We ran DFT-LDA on WVS3Se (P3m1, No. 156) and found that its magnetic moment is 0.11 Bohr magnetons per atom.
When In5AlP6 (Pm, No. 6) (+1% equibiaxial strain in (001)) is calculated with HSE06@PBE, the computed minimum vertical band gap is 1.351 eV.
When RbCsMg2F6 (P4/mmm, No. 123) is calculated with GGA-PBEsol (remark: doubtful), the hole effective mass m_h* harmonically averaged over directions is 2.198 m_e.
We ran GGA-PBEsol on In6P5As (C222, No. 21) (+1.2% equibiaxial strain in (001)) (remark: doubtful: the gap is so narrow that the bands may be inverted) and found that its hole effective mass m_h* harmonically averaged over directions is 0.063 m_e.